Simulation summary

Compound & Space group & Case & Functional & Remark & Substitution energy E$_{sub}$ [eV] \\
\hline
tetragonal Sn$_{7}$Ir$_{5}$ & I4mm & platinum replacing iridium (PtIr) (9-fold site), 1 in 15 & GGA-PBEsol & - & -0.38 \\
tetragonal Al$_{5}$PdZr & P4/mmm & nickel replacing palladium (NiPd), 1 in 4 & optB88-vdW & doubtful: it includes the strain energy of another functional's geometry & 0.21 \\
MgHf2Ni9 & C2/m & Cu substituting for Ni (site 2 of 3), 1 in 27 & GGA-PBEsol & - & -0.05 \\
stannite HgCu$_{2}$SiTe$_{4}$ & - & molybdenum replacing silicon (MoSi), 1 in 5 & r2SCAN+D3(BJ)-ATM & - & 1.05 \\
orthorhombic Ti$_{3}$Ba$_{4}$O$_{10}$ & Fmm2 & sulfur replacing oxygen (SO) (site 2 of 4), 1 in 20 & SevenNet-0+D3(BJ) (machine-learned potential) & - & 2.12 \\
Ni2In3 & P-3m1 & Cr substituting for Ni, 1 in 12 & HSE & - & 1.03 \\
tetragonal LiCsCl$_{2}$ & P4/nmm & selenium replacing chlorine (SeCl) (6-fold site), 1 in 16 & r²SCAN & - & 3.54 \\
tetragonal AlGaTi & I4$_{1}$/amd & zirconium replacing titanium (ZrTi), 1 in 8 & HSE & - & -0.20 \\
C40 CrSi$_{2}$ & P6$_{2}$22 & bromine replacing silicon (BrSi), 1 in 18 & GGA-PBEsol & - & 5.25 \\
Y2Co4GaGe3 & P-4m2 & In substituting for Ga, 1 in 4 & r2SCAN+rVV10 & - & 1.05 \\
CrB-type ZrAl & Cmcm & Na substituting for Zr, 1 in 12 & SG4 & doubtful: it includes the strain energy of another functional's geometry & 2.59 \\
tetragonal FeSi$_{2}$ & P4/mmm & germanium replacing silicon (GeSi), 1 in 16 & DFT-LDA & doubtful: it includes the strain energy of another functional's geometry & 0.68 \\
cubic AlNi$_{2}$Sc & Fm-3m & zinc replacing nickel (ZnNi), 1 in 16 & DFT-LDA & doubtful: it includes the strain energy of another functional's geometry & 0.59 \\
tetragonal Al$_{3}$Ru$_{2}$ & I4/mmm & silver replacing ruthenium (AgRu), 1 in 10 & HSE & - & 2.01 \\
γ-Li$_{3}$PS$_{4}$ & - & iodine replacing sulfur (IS) (site 2 of 3), 1 in 16 & GGA-PBEsol & - & 1.10 \\
ScTiAl6 & P4/mmm & Ga substituting for Al (next to 8 Al, 2 Sc and 2 Ti), 1 in 24 & PET-OMAD-S (machine-learned potential) & - & -0.10 \\